With MACE-MPA-0 (machine-learned potential), we obtain for cubic perovskite cesium lead chloride (-2% biaxial strain in the (001) plane) a strain-induced change in total energy of 5.302 meV per atom and an average in-plane stress (tensile positive) of -1.178 GPa.
Calculations on Sn8Ge7Si [P3m1] (+1.5% biaxial strain in the (11-20) plane) with PET-OMat-S (machine-learned potential) yield a strain-induced change in total energy of 3.751 meV per atom and an average in-plane stress (tensile positive) of 1.318 GPa.
With DFT-r2SCAN, we obtain for Ti5ZrS8 [Cmmm] (+3% uniaxial strain along [001], other dimensions held) (remark: doubtful) a strain-induced change in total energy of 8.901 meV per atom.
With DFT-r2SCAN, we obtain for Au2Ag5 [I4/mmm] (-2% biaxial strain in the (100) plane) (remark: doubtful) a strain-induced change in total energy of 8.535 meV per atom.
With DFT-PBEsol, we obtain for Ga4CaO7 [C2/c] (+1% uniaxial strain along [010]) a strain-induced change in total energy of 0.452 meV per atom and a uniaxial tensile stress (negative in compression) of 1.202 GPa.
With PET-OMat-S (machine-learned potential), we obtain for B2 FeCo [Pm-3m] (-0.8% uniaxial strain along [001]) a strain-induced change in total energy of 0.315 meV per atom and a uniaxial tensile stress (negative in compression) of -1.014 GPa.
With DFT-r2SCAN, we obtain for strontium stannate [Imma] (+2% biaxial strain in the (100) plane) (remark: doubtful: two programs disagree under PBEsol) a strain-induced change in total energy of 10.25 meV per atom.
Calculations on PtCo3Fe3Mn [P4mm] (-2% biaxial strain in the (001) plane) with DFT (LDA) (remark: not the ground state; doubtful) yield a strain-induced change in total energy of 12.31 meV per atom and an average in-plane stress (tensile positive) of -9.881 GPa.